Computed values

| Compound | Space group | System | Functional | Calculated band-gap energy [eV] |
|---|---|---|---|---|
| NbAu | P4/mmm, tetragonal | (1 1 0) facet, film thickness 12.0 Å | HSE06 | 0.00 |
| YScIrZn | F-43m, cubic | (1 1 0) facet, film thickness 9.5 Å | optB86b-vdW | 0.00 |